DFT results

[r²SCAN] amorphous In-Ga-Zn oxide (In:Ga:Zn = 1:2:1), O atom (of a hydroxyl; neighbours In at 2.21 Å (which has 6 O), In at 2.25 Å (5 O); H at 0.977 Å; 0.98 Å from the defect) at interstitial H (charge +1; as a hydroxyl; nearest metals Ga at 2.4 Å, In at 2.6 Å, In at 2.7 Å, In at 2.9 Å and In at 3.0 Å) (remark: such values missed their lab check; a learned potential made the glass; the sign means little, as η is near 1): quadrupole coupling C_Q of ¹⁷O = 6.10 MHz, field-gradient asymmetry η = 0.84
[rev-vdW-DF2 on r²SCAN+rVV10 geometries] hydrogenated a-SiCN containing 39 atom % H (Si36N22C28H54 supercell), reaction Si-H + HF → Si-F + H2 of one molecule with one Si-H bond, at one 1.5 Å bond picked for a low transition state, with the attacked Si bonded to 1 H, 2 N and 1 C, and the leaving H to 1 Si (remark: barely checked against measurements; the glass is a bond-switching model; probably about 0.2 eV too low, to judge by coupled cluster on molecules; the highest of 2 saddles): transition-state energy (relative to the free gas and the empty glass) = 0.48 eV, activation barrier (from the molecule's lowest state beside the bond) = 0.80 eV
[HSE06 on r²SCAN+rVV10 geometries] TiO2 in the α-PbO2 structure with 1 Ti replaced by Sn in a cell of 16 formula units, stress-free, space group C2 (remark: not checked against measurements; the α-PbO2-type cell's phonons weren't tested): calculated band gap = 4.14 eV
[harmonic transition-state theory on rev-vdW-DF2] the reaction SiI3N(CH3)2* → N(CH3)2* + SiI3* on Si-terminated tetragonal MoSi2(112) (remark: this method missed its lab check on barriers; only an estimate, as no saddle converged; further bonds break past the saddle): log10 of the forward rate constant in s⁻¹ (200 °C) = 7.7, log10 of the forward rate constant in s⁻¹ (300 °C) = 8.8, log10 of the forward rate constant in s⁻¹ (400 °C) = 9.6, log10 of the backward rate constant in s⁻¹ (300 °C, per site at unit coverages) = -2.6, log10 of the reaction probability per collision from the gas (300 °C) = -0.7
[ωB97X-D3(BJ)] gaseous IrH2Cl3 (remark: a species has a lower, rearranged form): dipole moment = 1.68 D
[r²SCAN+rVV10] SiO2 glass, one HCl molecule, at one cell's bottleneck, in a ring of 9 Si and 9 O atoms, centred 2.51 Å from the nearest atom of the undisturbed glass, closest contact H to O 1.70 Å, at the transition state (remark: a learned potential made the glass): harmonic wavenumber of the guest with the glass held still (highest mode) = 2700 cm-1, harmonic wavenumber of the guest with the glass held still (2nd highest mode) = 530 cm-1, harmonic wavenumber of the guest with the glass held still (3rd highest mode) = 360 cm-1, harmonic wavenumber of the guest with the glass held still (4th highest mode) = 210 cm-1, harmonic wavenumber of the guest with the glass held still (5th highest mode) = 80 cm-1
[r²SCAN] amorphous multicomponent oxide with In, Ga and Zn cations in a mole ratio of 10:1:1, O atom (bonded to 4 In; 2.78 Å from the defect) at an O vacancy holding one H (charge +1; as H on metal; the missing O was bonded to 4 In; nearest metals In at 2.1 Å, In at 2.2 Å, In at 2.3 Å, In at 2.6 Å and In at 3.5 Å) (remark: such values missed their lab check; a learned potential made the glass): quadrupole coupling C_Q of ¹⁷O = 1.87 MHz, field-gradient asymmetry η = 0.80
[r²SCAN with HSE06 band edges + a hydrogenic model with r²SCAN's band mass] 4H-silicon carbide, Sb substituting for Si (SbSi), on the 2b site with 4 C neighbours at a mean 1.89 Å (remark: the host's gap may be too narrow; this method missed its lab check): transition level above valence band (+1/0) = 3.09 eV, transition level below conduction band (+1/0) = 0.05 eV
[a collision-limit estimate on ωB97M-V//PBE0-D3(BJ)] gas-phase reaction [Al(vinyl)Cl2]2 → 2 Al(vinyl)Cl2 (remark: not checked against measurements): log10 of an upper bound on the high-pressure rate constant in s⁻¹ (200 °C) = 6.2, log10 of an upper bound on the high-pressure rate constant in s⁻¹ (300 °C) = 8.5, log10 of an upper bound on the high-pressure rate constant in s⁻¹ (400 °C) = 10.1
[HSE] V_N defect in the interface region of Si3N4 on Si(001), 0.1 Å into the Si from interface 1 (remark: one site in one model; this method missed its lab check): transition level above valence band of Si (+1/0) = 0.36 eV, transition level above valence band of Si (0/-1) = 0.80 eV
[HSE06 on HSE06+D3(BJ) geometries] amorphous HfO2/monolayer MoS2 stack, Hf atom (bonded to 6 O at 1.99 to 2.27 Å; 2.6 Å from the defect's centre; 5.1 Å into the amorphous HfO2 from the interface) at interstitial H (charge +1; 5.9 Å into the amorphous HfO2 from the interface) in a stack (remark: one small model of the interface): intrinsic-atomic-orbital (IAO) charge of Hf (ground state) = 1.55 e
[HSE] m-hafnium oxide, interstitial C (C_i), net spin 1 μB at charge -1 and 0 μB at charge -2, in a metastable form at charge -1 (remark: one charge is never the lowest (negative U); the host also self-traps holes; such energies were too low in their lab check): vertical emission energy if radiative (hole capture at charge -2) = 2.26 eV, vertical photoionization energy (hole release from charge -1) = 4.56 eV
[transition-state theory on r²SCAN+rVV10] P2O5-SiO2 glass with an atomic ratio Si:P of 8:1 (model composition Si32P4O74), one He atom, at one cell's bottleneck, in a ring of 12 Si, 1 P and 13 O atoms, centred 2.22 Å from the nearest atom of the undisturbed glass, closest contact He to O 2.33 Å (remark: not checked against measurements; the glass is a bond-switching model; uncertain by an order of magnitude or more; a real film may be far more permeable): log10 of the permeability in mol/(m s Pa) (that cell's, dilute gas, 25 °C) = -16.9, log10 of the permeability in mol/(m s Pa) (that cell's, dilute gas, 200 °C) = -15.5, log10 of the permeability in mol/(m s Pa) (that cell's, dilute gas, 400 °C) = -14.8, log10 of the permeability in mol/(m s Pa) (that cell's, dilute gas, 900 °C) = -14.0
[r²SCAN] amorphous multicomponent oxide with In, Ga and Zn cations in a mole ratio of 1:3:6, O atom (bonded to 4 Zn; 3.68 Å from the defect) at an O vacancy (charge 0; the missing O was bonded to 1 Ga and 3 Zn; nearest metals Ga at 1.6 Å, Zn at 1.6 Å, Zn at 1.9 Å, Zn at 2.5 Å and Zn at 3.3 Å) (remark: such values missed their lab check; a learned potential made the glass): quadrupole coupling C_Q of ¹⁷O = 2.31 MHz, field-gradient asymmetry η = 0.85
[scalar-relativistic LDA] pair of neutral Ne and K atoms in vacuum, lowest electronic state found, classical scattering by the repulsive part of the potential, by centre-of-mass energy (remark: not checked against measurements): momentum-transfer cross section (at 100 eV) = 2.56 Å², momentum-transfer cross section (at 300 eV) = 1.37 Å², momentum-transfer cross section (at 1000 eV) = 0.639 Å², momentum-transfer cross section (at 3000 eV) = 0.256 Å²
[PBEsol on r²SCAN+rVV10 geometries] perovskite SrTiO3 with 1 Zn for Ti and 2 La for Sr in 4 formula units, lowest arrangement found, stress-free, space group P1, pseudocubic axes a ≤ b ≤ c (remark: not checked against measurements): mean Born effective charge of O along a = -2.96 e, mean Born effective charge of O along b = -2.89 e, mean Born effective charge of O along c = -2.85 e